Se2O5 (diselenium pentoxide) (P2_1/c), vacancy on the O sublattice (V_O), Wyckoff 4e, x = 0.21, y = 0.61, z = 0.88 by r2SCAN+rVV10 with HSE06 band edges (remark: From another starting structure this defect rearranged the whole cell, so a lower form exists, its energies are upper limits, and its levels may be wrong) -> ε(2+/0) − E_v 0.90 eV, E_c − ε(2+/0) 3.78 eV
tetradymite-type Sb2Te2Se (R-3m), Te on Sb's site by hybrid DFT (HSE06) (remark: further charges may be stable) -> ε(+/−) − E_v 0.25 eV, E_c − ε(+/−) 0.10 eV
Sc2GeSe4 (Fd-3m), interstitial H by DD-RSH-CAM -> ε(+/−) − E_v 0.23 eV, E_c − ε(+/−) 1.04 eV
luzonite-type Ga0.75Al0.25As, native Ga interstitial (Ga_i) by hybrid DFT (HSE06) -> ε(3+/+) − E_v 0.34 eV, E_c − ε(3+/+) 1.32 eV
a-ZrO2, Ni in an interstitial position (Ni_i), ⟨…⟩ over sites by DFT (r2SCAN) (remark: the same calculation in HSE06 failed its lab check; a learned potential made the glass) -> ε(4+/3+) − E_v 0.06 eV, ε(4+/2+) − E_v 0.26 eV
GaSb (gallium antimonide), Be–vacancy defect pair (Be_Ga–V_Ga) by hybrid DFT (HSE06) (remark: Be_Ga–v_Ga can rearrange into a lower defect) -> ε(−/2−) − E_v 0.18 eV, E_c − ε(−/2−) 0.57 eV
La2ScAlO6 (P21/c), O vacancy, site 4e at 0.19 0.01 0.26 by DD-RSH-CAM -> ε(−/2−) − E_v 6.74 eV, E_c − ε(−/2−) 0.19 eV
Lu2WO6 (P2_12_12_1), native W interstitial (W_i) by r2SCAN with HSE06 band edges (remark: further charges may be stable; From another starting structure this defect rearranged the whole cell, so a lower form exists, its energies are upper limits, and its levels may be wrong) -> ε(+/0) − E_v 4.09 eV, donor ionization energy (+/0) 0.88 eV
tetragonal BeCu$_{2}$SiTe$_{4}$ (#121), Sm incorporated on the Cu sublattice by hybrid DFT (HSE06) (remark: further charges may be stable; 4f levels left out) -> ε(2+/+) − E_v 0.17 eV, E_c − ε(2+/+) 0.64 eV, ε(+/0) − E_v 0.20 eV, donor ionization energy (+/0) 0.62 eV
BeZnGe2As4 (I-42m), vacancy on the As sublattice (V_As) by hybrid DFT (HSE06) -> ε(+/0) − E_v 0.36 eV, donor ionization energy (+/0) 0.10 eV
double perovskite Ba2YSbO6, vacancy on the Y sublattice (V_Y) by hybrid DFT (HSE06) -> ε(3+/2+) − E_v 0.41 eV, ε(2+/0) − E_v 0.98 eV
Ga4SnSb2Se (I-42m), vacancy on the Se sublattice (V_Se) by hybrid DFT (HSE06) -> ε(2+/0) − E_v 0.03 eV, E_c − ε(2+/0) 0.64 eV, ε(0/2−) − E_v 0.54 eV, E_c − ε(0/2−) 0.14 eV
ordered BaHf0.5Ti0.5O3 (P4mm), Ti on the Hf site (Ti_Hf) by r2SCAN with HSE06 band edges -> acceptor ionization energy (0/−) 3.65 eV, E_c − ε(0/−) 0.41 eV
La2Zr2O7 (lanthanum zirconate) (C2/m), Nb replacing Zr (Nb_Zr) by r2SCAN with HSE06 band edges -> ε(+/0) − E_v 4.74 eV, donor ionization energy (+/0) 0.90 eV, E_c − ε(0/−) 0.31 eV
Sr3ZnPtO6 (R-3c), vacancy on the Zn sublattice (V_Zn) by DD-RSH-CAM (remark: further charges may be stable) -> ε(+/0) − E_v 0.69 eV, donor ionization energy (+/0) 4.99 eV
a-Nb2O5, B in an interstitial position (B_i), ⟨…⟩ over sites by hybrid DFT (HSE06) (remark: this method failed its lab check; a learned potential made the glass; the carrier often lies away from the defect) -> ε(2+/+) − E_v 3.90 eV, E_c − ε(2+/+) 0.41 eV, ε(3+/+) − E_v 3.81 eV, E_c − ε(3+/+) 0.50 eV